First-principles data

DFT (r2SCAN) gives VRuO<sub>4</sub> [#65] (on the lattice of TaRuO4) a min. optical phonon freq. at Γ (imag. as negative) of -319.7 cm⁻¹. hybrid DFT (HSE06) predicts that cubic BAs [F-43m] (+1% biaxial strain in the (110) plane) has a min. optical phonon freq. at Γ (imag. as negative) of 702.3 cm⁻¹. DFT-PBEsol gives Au3Cu [Pm-3m] (+1.2% shear strain between [110] and [001]) a min. optical phonon freq. at Γ (imag. as negative) of 85.00 cm⁻¹. PET-OMat-S (machine-learned potential) gives MnIrCoGe [#216] (at 6 GPa) a min. optical phonon freq. at Γ (imag. as negative) of 174.3 cm⁻¹. DFT (r2SCAN) gives ZnPbP<sub>2</sub> [#122] (+1% biaxial strain in the (001) plane) a min. optical phonon freq. at Γ (imag. as negative) of 63.80 cm⁻¹. DFT-PBEsol gives TiVCo<sub>2</sub>Bi<sub>2</sub> [#115] a min. optical phonon freq. at Γ (imag. as negative) of 49.74 cm⁻¹. PET-MAD-S 1.6 (machine-learned potential) gives C15 TiCo<sub>2</sub> [#227] (+3.6% shear strain between [001] and [110]) a min. optical phonon freq. at Γ (imag. as negative) of 23.34 cm⁻¹. DFT-PBEsol gives NaLiGa2Se4 [I-4] a min. optical phonon freq. at Γ (imag. as negative) of 55.19 cm⁻¹, a direction-averaged optical dielectric constant of 5.735, a zero-frequency electronic refractive index (directional average) of 2.395 and an extraordinary minus ordinary refractive index of 0.054. DFT-PBEsol gives Cd3HgS4 [Cmmm] a min. optical phonon freq. at Γ (imag. as negative) of -117.0 cm⁻¹. HISS predicts that BaSr2Cd [I4/mmm] has a min. optical phonon freq. at Γ (imag. as negative) of 40.14 cm⁻¹. PET-MAD-S 1.6+D3(BJ) (machine-learned potential) predicts that SrCu<sub>2</sub>Te<sub>2</sub> [#139] (+2.4% uniaxial strain along [100], other dimensions held) has a min. optical phonon freq. at Γ (imag. as negative) of 40.35 cm⁻¹. DFT-PBEsol predicts that tantalum monoarsenide [#109] (+4.5% shear strain between [001] and [110]) has a min. optical phonon freq. at Γ (imag. as negative) of 125.6 cm⁻¹. DFT-PBEsol predicts that AgCuAl<sub>6</sub> [#65] has a min. optical phonon freq. at Γ (imag. as negative) of 82.06 cm⁻¹, an electron-phonon coupling constant λ of 0.370 and an electron mean free path (EMFP) at 300 K of 16.71 nm. DFT (r2SCAN) gives BaMnWO<sub>6</sub> [#149] (+1% uniaxial strain along [11-20]) a min. optical phonon freq. at Γ (imag. as negative) of 66.89 cm⁻¹. DFT-PBEsol gives GaAl4As5 [Imm2] a min. optical phonon freq. at Γ (imag. as negative) of 66.71 cm⁻¹, a direction-averaged optical dielectric constant of 10.19, a mean κ<sub>lat</sub> (T = 300 K) of 37.99 W/mK, a mean phonon thermal conductivity κ<sub>ph</sub> at 300 K, excluding phonon-isotope scattering of 38.23 W/mK and a zero-frequency electronic refractive index (directional average) of 3.193. DFT-PBEsol gives NaAsS<sub>2</sub> [#15] a min. optical phonon freq. at Γ (imag. as negative) of 62.70 cm⁻¹. DFT (r2SCAN) predicts that WAlO<sub>4</sub> [#65] (+3.6% biaxial strain in the (010) plane) has a min. optical phonon freq. at Γ (imag. as negative) of -78.99 cm⁻¹. DFT-PBEsol gives K2MgCdSb2 [P-4m2] a min. optical phonon freq. at Γ (imag. as negative) of 54.52 cm⁻¹, a mean κ<sub>lat</sub> (T = 300 K) of 1.904 W/mK, an in-plane (⊥ c) lattice thermal conductivity at 300 K of 2.407 W/mK, a κ<sub>L</sub>,c(300 K) of 0.897 W/mK and a mean phonon thermal conductivity κ<sub>ph</sub> at 300 K, excluding phonon-isotope scattering of 1.921 W/mK. DFT-PBEsol gives Cu3Au-type Pt<sub>3</sub>Cd (-1.6% biaxial strain in the (001) plane) a min. optical phonon freq. at Γ (imag. as negative) of 112.7 cm⁻¹. DFT-PBEsol gives Ca<sub>6</sub>HfSe<sub>2</sub>S<sub>6</sub> [#225] a min. optical phonon freq. at Γ (imag. as negative) of 82.16 cm⁻¹. DFT (r2SCAN) gives cadmium(II) oxide [#156] a min. optical phonon freq. at Γ (imag. as negative) of 27.94 cm⁻¹. r2SCAN+D3(BJ) gives copper(I) tetracyanoborate [#215] (+2.4% biaxial strain in the (111) plane, other dimensions held) a min. optical phonon freq. at Γ (imag. as negative) of 101.5 cm⁻¹, a direction-averaged optical dielectric constant of 3.027, a zero-frequency electronic refractive index (directional average) of 1.740 and an extraordinary minus ordinary refractive index of -0.012. MACE-MPA-0+D3(BJ) (machine-learned potential) gives LiTlO [#166] a min. optical phonon freq. at Γ (imag. as negative) of 31.95 cm⁻¹. DFT-PBEsol gives ZnAlPSe [#160] (+0.8% biaxial strain in the (0001) plane) a min. optical phonon freq. at Γ (imag. as negative) of 76.58 cm⁻¹. r2SCAN+D3(BJ) gives Hf<sub>2</sub>PtSe<sub>3</sub>STe<sub>2</sub> [#8] a min. optical phonon freq. at Γ (imag. as negative) of 44.46 cm⁻¹. DFT (r2SCAN) predicts that Mg<sub>6</sub>SeTe<sub>5</sub> [#146] has a min. optical phonon freq. at Γ (imag. as negative) of 43.75 cm⁻¹. DFT-PBEsol gives NbRhCu4 [F-43m] (at 6 GPa) a min. optical phonon freq. at Γ (imag. as negative) of 103.3 cm⁻¹. PET-OMat-S (machine-learned potential) gives Sr2Au3Si [R-3m] a min. optical phonon freq. at Γ (imag. as negative) of -27.42 cm⁻¹. DFT (r2SCAN) predicts that ordered LiMg<sub>0.5</sub>Zn<sub>0.5</sub>Sb [#115] has a min. optical phonon freq. at Γ (imag. as negative) of 71.13 cm⁻¹. DFT-PBEsol predicts that NaInHfF6 [P312] has a min. optical phonon freq. at Γ (imag. as negative) of 50.29 cm⁻¹, a direction-averaged optical dielectric constant of 2.405, a zero-frequency electronic refractive index (directional average) of 1.551 and an extraordinary minus ordinary refractive index of 0.017. r2SCAN+rVV10 predicts that PtPdTe<sub>4</sub> [#14] has a min. optical phonon freq. at Γ (imag. as negative) of 59.47 cm⁻¹. DFT (r2SCAN) predicts that Y<sub>4</sub>S<sub>2</sub>TeSeH<sub>4</sub> [#12] has a min. optical phonon freq. at Γ (imag. as negative) of 100.5 cm⁻¹, a direction-averaged optical dielectric constant of 7.778 and a zero-frequency electronic refractive index (directional average) of 2.789.